Within ωB97M-V without VV10//ωB97X-D3(BJ), gaseous GeMeI (name: iodo(methyl)germanium) is found to have a dipole moment of 2.31 D. Cl on a Cu site at the Σ5 (310)[001] symmetric tilt grain boundary of θ-phase CuAl2 (area per solute atom of 0.91 nm²) was studied in r2SCAN meta-GGA (remark: not checked against measurements), where its Rice-Wang change in cleavage work per impurity atom (negative when embrittling), impurity at its minimum-energy site on either cleaved surface equals -3.40 eV, its areal change in separation energy caused by the solute, for the most favorable site on either fracture surface equals -0.60 J/m² and its FS segregation energy of the solute from a substitutional site in bulk CuAl2, minimum-energy site on either fracture surface (negative = bound) equals -4.02 eV. Within r2SCAN meta-GGA, an O atom (bonded to 1 In, 1 Ga and 1 Zn; 3.71 Å from the defect) at an O vacancy (charge 0; the missing O was bonded to 1 In, 1 Ga and 1 Zn; nearest metals Zn at 1.7 Å, Ga at 1.7 Å, In at 2.5 Å, Ga at 2.6 Å and In at 2.9 Å) in amorphous InGaZnO4 (remark: such values missed their lab check; a learned potential made the glass; includes a lasting rearrangement of the glass) is found to have a NQCC C_Q for ¹⁷O of 5.37 MHz and an electric field gradient asymmetry parameter of 0.46. A Ga atom (neighbours O at 1.85, 1.86 and 1.92 Å; nearest metal Ga at 3.12 Å; 1.73 Å from the defect) with the most spin in its sphere at an O vacancy (charge +1; the missing O was bonded to 1 Ga and 2 Zn; nearest metals Ga at 1.7 Å, Zn at 1.9 Å, Zn at 2.3 Å, Zn at 3.3 Å and Zn at 3.6 Å) in Ga-Zn-O in the amorphous phase (Ga:Zn at. ratio 1:5) was studied in LAK on r2SCAN geometries (remark: a learned potential made the glass; the structure isn't a minimum in HSE06; this form is never the stable one in HSE06), where its N_s↑ − N_s↓ in the atom's PAW sphere equals 0.091 electrons, its on-site p spin magnetisation within the PAW radius equals 0.100 electrons and its n_d↑ − n_d↓ in the atom's PAW sphere equals 0.004 electrons. Within r2SCAN+rVV10, Sc- and P-codoped o-Hf0.5Zr0.5O2 (Pca2₁), Sc at 3.12% and P at 3.12% of the cation sublattice (unstressed, one Hf15Zr15ScPO64 special quasi-random structure, single-domain, long axis labelled 1, positive 3 along the polarization relative to the fluorite parent phase) is found to have an e33^clamped-ion of 0.58 C/m², an e33^int of -1.95 C/m² and a clamped-ion elastic constant C33 of 434 GPa. Within r2SCAN meta-GGA, Os on the Si site in alpha-quartz SiO2 (P3_221) (overall spin moment 0 μB when the defect charge is 0, 1 μB when it is -1, metastable arrangement when it is -1) (remark: the spin is unsure; a lower electronic state was found; such values missed their lab check) is found to have a PL band width W(0 K) for hole capture by the -1 state of 0.62 eV. Within scalar-relativistic Hartree-Fock, an isolated pair of neutral Kr and Pd atoms (lowest electronic state found, relative to the separate atoms) (remark: not checked against measurements) is found to have a potential energy of interaction with the atoms 0.7 Å apart of 815.8 eV, a potential energy of interaction with the atoms 0.8 Å apart of 505.6 eV, a potential energy of interaction with the atoms 0.9 Å apart of 310.9 eV, a potential energy of interaction with the atoms 1 Å apart of 191.5 eV, a potential energy of interaction with the atoms 1.1 Å apart of 120.2 eV and a potential energy of interaction with the atoms 1.2 Å apart of 77.02 eV. An O atom (bonded to 1 In and 3 Zn; 2.80 Å from the defect) at interstitial H (charge -1; as a hydroxyl; nearest metals Zn at 2.3 Å, In at 2.5 Å, In at 2.6 Å, In at 2.8 Å and In at 2.8 Å) in In-Zn-O in the amorphous phase (In:Zn at. ratio 1:1) was studied in LAK on r2SCAN geometries (remark: such values missed their lab check; a learned potential made the glass; metals trap two of the electrons, and in HSE06 such forms are almost never as stable as charge +1; includes a lasting rearrangement of the glass), where its NQCC C_Q for ¹⁷O equals 2.03 MHz.